Computed values

r2SCAN+rVV10 gives the band of the antisymmetric Si-C stretch of CH3 bonded to Si (mixed with the rock of CH3 bonded to Si; skeletal bend at Si bonded to two C and two O; one mode per cell) at the reacting site after the step O-H* + SiMe3(OMe) → O-SiMe2(OMe)* + CH4 on hydroxylated (101) face of α-cristobalite SiO2 with 4.9 OH nm⁻² present as single silanols (supercell cross-section 1.6 nm²) (remark: not checked against measurements; the product may have lower forms) an infrared intensity (per cell, field normal to the surface) of 6.9 km/mol.